{"compound": "SiO2(101) surface in the α-cristobalite phase with a silanol number of 4.9 OH/nm² (single silanols)", "system": "etch step (*O)SiF3 + CH3F(g) → *OCH3 + SiF4(g) (CH3F breaking the last Si-O back bond; once the site has reacted with 2 HF), 1.63 nm² cell", "method": "r2SCAN+rVV10", "remark": "this method missed its lab check on barriers; a higher saddle may lie on the way; the saddle covers only a later part of the step; the saddle covers only part of the step", "reverse barrier (from the adsorbed products) [eV]": 2.37}
{"compound": "Si(110) slab with the remaining surface sites capped by H atoms", "system": "reaction SiH2CH3* + H* → SiH2* + CH4(g) (elimination from an adsorbed fragment; the group's CH3 leaves with the other site's H) at two bonded surface atoms (Ge-SiH2CH3 and Ge-H), 1.25 nm² cell", "method": "HSE06-D3(BJ)//r2SCAN+rVV10 with a ωB97M-V cluster correction", "remark": "not checked against measurements; the path's product lies well above the lowest", "reverse barrier (from the adsorbed products) [eV]": 0.89}
{"compound": "OH/H-terminated Si(100)-(2×1), one OH and one H per dimer, with the OH groups all on one side of the row", "system": "etch step (*Si)2(*SiH)Si(OH) + HF(g) + HF(g) → (*Si)2(*SiH)SiF + HF(g) + H2O(g) (HF replacing OH, with a second HF as the proton's relay), 1.18 nm² cell", "method": "r2SCAN+rVV10", "remark": "this method missed its lab check on barriers; a barrierless path may exist; a higher saddle may lie on the way; the saddle covers only a later part of the step; the saddle covers only part of the step", "reverse barrier (from the adsorbed products) [eV]": 0.53}
{"compound": "a-Si3N4 with 4.3 NH2/nm² and 4.3 NH/nm²", "system": "etch step (*N)2SiF2 + HF(g) → (*N)SiF3 + *NH (HF breaking the Si-N back bond, with a neighbouring group of the surface as the proton's relay; once the site has reacted with 1 HF; the site also has a dative bond to *NH), at the Si that starts bonded to F at 1.64, F at 1.68, N at 1.86, N at 1.96 and N at 1.97 Å, whose 1.86 Å bond breaks, 1.16 nm² cell", "method": "HSE06-D3(BJ)//r2SCAN+rVV10", "remark": "r2SCAN+rVV10 missed its lab check on barriers; its edge-sharing tetrahedra may be unusually reactive; one patch of a glass that a learned potential made; one site of one small amorphous model; other bonds change too; the surface is metastable, as it has a lower form", "reverse barrier [eV]": 4.34}
{"compound": "Ge(111), with one Cl on each top Ge atom", "system": "etch step (*Ge)2GeCl2 + HCl(g) → (*Ge)GeCl3 + *GeH (HCl breaking the Ge-Ge back bond; once the site has reacted with 1 HCl), 1.25 nm² cell", "method": "HSE06-D3(BJ)//r2SCAN+rVV10", "remark": "r2SCAN+rVV10 missed its lab check on barriers; a barrierless path may exist; a higher saddle may lie on the way; includes the strain of a crowded layer; other bonds change too; the product isn't quite the equation's; the saddle covers only a later part of the step; the saddle covers only part of the step", "reverse barrier [eV]": 1.20}
{"compound": "Si DB backed by three N atoms near the interface of Si3N4 with the polar faces of Al0.25Ga0.75N", "system": "5.1 Å into the amorphous Si3N4 from interface 2, the N face, (000-1), of Al0.25Ga0.75N against Si3N4, total charge 0, reaction: Si-H + H′2 → Si-H′ + HH′", "method": "RPBE", "remark": "one path at one site in one model; the products have a lower arrangement; not checked against measurements", "reverse barrier [eV]": 0.50, "reaction energy (final less initial state) [eV]": 1.65}
{"compound": "missing O atom near the interface of amorphous SiO2 with amorphous InGaZnO4, atomistic model 2", "system": "1.3 Å into the amorphous InGaZnO4 from interface 2, total charge +1, reaction: H in the O vacancy → the vacancy + H on a nearby anion", "method": "r2SCAN meta-GGA", "remark": "one path at one site in one model; the products have a lower arrangement; not checked against measurements", "reverse barrier [eV]": 0.61, "reaction energy (final less initial state) [eV]": 0.50}
{"compound": "intact Ga–O bond near the amorphous HfO2/amorphous InGa3Zn2O8 interface", "system": "2.2 Å into the amorphous InGa3Zn2O8 from interface 1, total charge 0, reaction: Ga-O + HF → Ga-F + H-O", "method": "RPBE", "remark": "one path at one site in one model; the bonds that change differ from those named; an end point may not be fully relaxed; more than one step, with one saddle converged; the path dips below its end; the products have a lower arrangement; not checked against measurements", "reverse barrier [eV]": 0.66}